First-principles data

theta-alumina (C2/m, no. 12), missing oxygen atom, O site with 3 Al ligands, mean bond length 1.79 Å, net spin moment 0 μB when the charge is 0 and 1 μB when it is -1 / DFT-HSE06 (remark: from an extrapolated curve; such values missed their lab check) / energy released on relaxing charge state -1 from the equilibrium geometry of charge state 0 to its own: 1.10 eV / Huang–Rhys factor on the q = -1 potential energy surface, starting from the q = 0 structure: 16
tetragonal strontium titanate, silver on the titanium site, net spin moment: 1 μB for charge -2, 0 μB for charge -3 / DFT-r2SCAN (remark: depends on the cell's size; may include a distortion of the host itself; such values missed their lab check) / energy released on relaxing charge state -2 from the equilibrium geometry of charge state -3 to its own: 0.83 eV / Huang–Rhys factor on the q = -2 potential energy surface, starting from the q = -3 structure: 37 / effective harmonic phonon energy of the q = -2 potential energy curve in the -2/-3 configuration coordinate diagram: 15 meV / energy released on relaxing charge state -3 from the equilibrium geometry of charge state -2 to its own: 0.85 eV / Huang–Rhys factor on the q = -3 potential energy surface, starting from the q = -2 structure: 35 / effective harmonic phonon energy of the q = -3 potential energy curve in the -2/-3 configuration coordinate diagram: 17 meV
monoclinic gallium oxide, complex of a missing gallium atom and calcium on the gallium site, Ga sites: CN = 4 to O, d_avg = 1.84 Å, and CN = 4 to O, d_avg = 1.84 Å, M = 3 μB (q = +3), 4 μB (q = +2) / DD-r2SCAN (remark: it has rearranged away from the named sites; the same atoms are lower as another defect; the spin is unsure; one charge is never the lowest (negative U); from an extrapolated curve; such values missed their lab check) / energy released on relaxing charge state +3 from the equilibrium geometry of charge state +2 to its own: 2.26 eV / energy released on relaxing charge state +2 from the equilibrium geometry of charge state +3 to its own: 4.61 eV
monoclinic hafnium oxide (P21/c, no. 14), complex of aluminum on the hafnium site and aluminum on the hafnium site, total spin moment of 1 μB in the -1 charge state and 0 μB in the -2 charge state, with a metastable structure in the -1 charge state / DFT-r2SCAN (remark: one charge is never the lowest (negative U); from an extrapolated curve; such values missed their lab check) / energy released on relaxing charge state -1 from the equilibrium geometry of charge state -2 to its own: 0.83 eV / Huang–Rhys factor on the q = -1 potential energy surface, starting from the q = -2 structure: 23